First-principles data

We ran DFT-HSE06 on arsenic-site hydrogen in CuAu-ordered GaAlAs2 (space group P-4m2, #115) (chemically ordered alloy) and found that its shortest H–Al bond length, q = +2 is 1.91 Å, its H off-site displacement, q = +2 is 0.92 Å, its shortest H–Al bond length, q = 0 is 1.82 Å, its H off-site displacement, q = 0 is 1.34 Å, its shortest H–Al bond length, q = -2 is 1.64 Å and its H off-site displacement, q = -2 is 1.27 Å.
When H on N's site in Al7BN8 (space group Cm) (an ordered alloy, on the 2a site with 1 B + 3 Al neighbours at a mean 1.83 Å) is calculated with DD-RSH-CAM, the shortest H–Al bond length, q = +2 is 1.93 Å, the H off-site displacement, q = +2 is 0.50 Å, the shortest H–B bond length, q = 0 is 1.20 Å, the H off-site displacement, q = 0 is 0.74 Å, the shortest H–B bond length, q = -1 is 1.21 Å and the H off-site displacement, q = -1 is 0.75 Å.